Simulation summary

Q: What does LAK on r2SCAN geometries give for an O atom (bonded to 3 Ga; 2.89 Å from the defect) at an O vacancy holding one H (charge +1; as H on metal; the missing O was bonded to 1 In, 1 Ga and 1 Zn; nearest metals Ga at 1.8 Å, Zn at 2.1 Å, In at 2.4 Å, Zn at 3.0 Å and Ga at 3.5 Å) in amorphous InGaZnO4 (remark: such values missed their lab check; a learned potential made the glass; includes a lasting rearrangement of the glass)?
A: The nuclear quadrupole coupling constant C_Q of ¹⁷O is 5.68 MHz.